Calculations on La7PBr12 in R-3 with r2SCAN+rVV10 yield a volume of 34.3 Å³/atom.

Calculations on Ge2 Pt5 in P4/mmm with DFT-r2SCAN yield an electrons per atom (filled shells, Pt 5d) of 9.0, a band centre from the Fermi level (filled shells, Pt 5d) of -3.55 eV, an electrons per atom (filled shells, Ge 4s) of 1.5, a band centre from the Fermi level (filled shells, Ge 4s) of -9.73 eV, an electrons per atom (filled shells, Ge 4p) of 2.7 and a band centre from the Fermi level (filled shells, Ge 4p) of -5.14 eV.

With r2SCAN+U, we obtain for UTiF6 in Immm a theoretical least direct gap of 0.80 eV and a theoretical band gap with spin-orbit coupling of 0.59 eV.

With DFT-r2SCAN, we obtain for Cu6CmO8Cl in Fm-3m a nearest neighbours (Cu–O) of 1.92 Å, a nearest neighbours (Cm–O) of 2.33 Å and a nearest neighbours (Cu–Cl) of 3.27 Å.

Calculations on Ca2 Mg1 Sb2 in P2_1/c with r2SCAN+rVV10 yield an electrons per atom (filled shells, Sb 5s) of 1.8, a band centre from the valence band top (filled shells, Sb 5s) of -8.80 eV, an electrons per atom (filled shells, Sb 5p) of 4.9 and a band centre from the valence band top (filled shells, Sb 5p) of -1.83 eV.

With r2SCAN+rVV10, we obtain for KTaCl6 in C2/c an elastic constant (C46) of -2.7 GPa.

With DFT-r2SCAN, we obtain for Al1 Ba3 Ga1 Ge2 in Imm2 a nearest neighbours (Ga–Al) of 2.51 Å, a nearest neighbours (Al–Ge) of 2.58 Å, a nearest neighbours (Ga–Ge) of 2.60 Å, a nearest neighbours (Ba–Ga) of 3.49 Å and a nearest neighbours (Ba–Ge) of 3.49 Å.

Calculations on Cs1 F5 Tc1 in Imma with r2SCAN shifted to the HSE06 gap yield an onset of direct absorption at 1 per μm of 4.41 eV, a theoretical onset above band gap of 0.88 eV, an onset of direct absorption at 10 per μm of 4.48 eV, a direct absorption at 589 nm of 0.00 per μm and an efficiency of an ideal solar cell 0.5 μm thick by direct absorption of 0.0 %.

With DFT-r2SCAN, we obtain for Al4 Ru1 in Cm (remark: metallic, and in good metals electrons carry most of the heat) a bulk over shear modulus of 1.99, a longitudinal sound speed of 6.96 km/s, a transverse sound speed of 3.82 km/s, a mean sound speed of 4.26 km/s, a Debye temperature of 516 K and a minimum lattice thermal conductivity of 1.3 W/(m K).

Calculations on LiInPaBr6 in P-31c with r2SCAN+rVV10 shifted to the HSE06 gap yield a refractive index at long wavelengths of 1.87, an electronic permittivity of 3.50, a refractive index at 589 nm of 1.92, a birefringence at long wavelengths of 0.006, a birefringence at 589 nm of 0.009 and a Abbe number of 26.

Calculations on Cr1 Cu2 O4 Sc1 in P-3m1 with r2SCAN+U yield a Curie temperature of 41 K, a mean field temperature of 92 K, a Curie Weiss temperature of 92 K and a magnon bandwidth of 24 meV.

Calculations on B3 C4 La4 in P2/m with DFT-r2SCAN yield a volume of 17.1 Å³/atom.

With r2SCAN+rVV10 shifted to the HSE06 gap, we obtain for Gd1 In1 Te2 in R-3m a theoretical onset above band gap of 1.03 eV, an onset of direct absorption at 10 per μm of 2.04 eV, a direct absorption at 589 nm of 10 per μm and an efficiency of an ideal solar cell 0.5 μm thick by direct absorption of 0.9 %.

Calculations on Ca3 Fe4 Ge4 in I-43m with DFT-r2SCAN yield a field gradient Vzz (Ge) of -11.1 ×10²¹ V/m², a field gradient's asymmetry (Ge) of 0.00, a quadrupole coupling size (Ge) of 52.4 MHz and a highest NQR line (Ge) of 8.73 MHz.

With r2SCAN+rVV10, we obtain for CdSb2F8 in C2/m an electrons per atom (filled shells, F 2p) of 5.6 and a band centre from the valence band top (filled shells, F 2p) of -3.41 eV.

Calculations on Cr1 Hg3 O5 in Pca2_1 with r2SCAN+U yield an energy above hull of 5 meV/atom, a density of 8.58 g/cm³ and a formation energy with spin-orbit coupling of -1.000 eV/atom.